DFT results

clean W(110), reaction HfCp(NMe2)3 → Hf(C5H5)(NMe2)2* + NMe2* (HfCp(NMe2)3 = (cyclopentadienyl)tris(dimethylamido)hafnium) at a full inhibitor layer of N,N-dimethylaniline (bound by PhNMe2 → C8H10N* + ½ H2; 2.0 per nm²), lateral cell area 1.48 nm², under 10 Pa of gas | transition-state theory on optB88-vdW//r2SCAN+rVV10 (remark: not checked against measurements; from a constrained structure, not a true saddle; with estimated vibrations) | base-10 logarithm of the unimolecular rate constant from the adsorbed state in s⁻¹ at 250 °C -55.6
the aqueous oxidation of the Ge-Si bond of Ge(GeH3)(SiH3)(OH)-SiH3 (a cluster model of SiGe) by peracetic acid, 3 further explicit waters, etchant at 1 mol/L, multistep oxidation | PBE0-D3(BJ)/SMD//B3LYP-D4 (remark: this method missed its lab check) | free energy of the pre-reaction complex with respect to the isolated reactants at 25 °C 10.5 kJ/mol | Gibbs free energy change at 25 °C from the separated reactants to transition state 1 (Si-O bond-forming step) 77.7 kJ/mol | Gibbs free energy of the first intermediate (bond intact) relative to the separated reactants at 25 °C 66.2 kJ/mol | Gibbs energy of the second intermediate relative to the separated reactants (with the bond whole, 25 °C) 54.2 kJ/mol | Gibbs energy of the third transition state relative to the separated reactants (Ge-O forms, Ge-Si breaks and O-O breaks, 25 °C) 59.6 kJ/mol | Gibbs free energy change from the separated reactants to the product complex at 25 °C -413.8 kJ/mol